Computed values

| formula | space group | case | theory | remark | result |
|---|---|---|---|---|---|
| NbMnFe2Sn8 | P422 | (110) surface | r2SCAN meta-GGA | on the first side of (110), nearest to Nb | r2SCAN E_act for surface dissociation of H2 (gas-phase initial state) 0.04 eV |
| RhMoTe4 | Pmn2_1 | - | r2SCAN+D4 | the magnetic order is undecided | largest atomic magnetic moment 0.97 μB; saturation magnetic polarisation Js 0.08 T; absolute DOS spin polarization at EF 42 %; energy of the lowest non-ferromagnetic order relative to the ferromagnetic state 3 meV per magnetic atom |
| Sc2Zr2RhIn | P4/mmm | neutral vacant In site (Va_In) | r2SCAN meta-GGA | - | change in net magnetic moment per vacancy 3.19 μB |
| CuMg4O5 | I4/mmm | - | r2SCAN meta-GGA | - | crystal elongation from the Wulff construction 1.11; Wulff shape flatness 1; surface area fraction of the dominant form on the equilibrium crystal shape 69 %; Wulff-shape surface energy Σγ_hkl A_hkl/ΣA_hkl 0.97 J m⁻²; E_f of a 5 nm nanoparticle -2.411 eV/atom; particle sphericity from the Wulff construction 0.81 |
| Rb2SnTe4 | P-1 | - | r2SCAN+rVV10 | - | total magnetic moment per atom 0.00 Bohr magnetons per atom |
| BiGaO3 | Pcca | (010) facet, slab: large | the study of adsorption in HSE06 (starting from r2SCAN's structures) | - | OH adsorption energy (HSE06) 2.33 eV |
| D024 HfPt3 | P6_3/mmc | - | r2SCAN meta-GGA | - | bulk modulus 251 GPa |
| Cs2LaSb4O12F | R-3 | - | HSE06 hybrid DFT | - | calculated band gap 4.13 eV |
| K2CuNiO4 | Pmn2_1 | - | r2SCAN+U | - | G 19 GPa; E-modulus 50 GPa |
| Mg5Zn3O8 | P4/mmm | - | r2SCAN, quasi-harmonic to first order | - | r²SCAN orientation-averaged coefficient of linear thermal expansion at room temperature 11.3 ppm/K; linear thermal expansivity α averaged from 300 K to 1000 K using the r2SCAN meta-GGA 13.2 ppm/K; mode-averaged Grüneisen parameter at room temperature calculated with the r²SCAN functional 1.69; αV BT (300 K, r²SCAN) 5.75 MPa/K |
| FeIrTa2O8 | Imm2 | - | r2SCAN+U | - | formation energy from the elements -2.36 eV/atom |
| Sr4SnSe2S3 | R-3m | - | r2SCAN meta-GGA | - | total magnetic moment per atom 0.00 Bohr magnetons per atom |
| KZr14S12 | Cmmm | - | r2SCAN meta-GGA | - | formation energy from the elements -1.59 eV/atom |
| LaBiO3 | P-43m | - | r2SCAN+U | - | bulk modulus 65 GPa |
| Cu2GaAlO4 | P-3m1 | N dopant on an O site (N_O) | the study of a defect (r2SCAN, along one configuration coordinate) | - | acceptor-related photoluminescence bandwidth (room temperature) 0.24 eV |
| Hf8HgZn2C6Bi | P21/m | - | r2SCAN meta-GGA | - | calculated band gap 0.00 eV |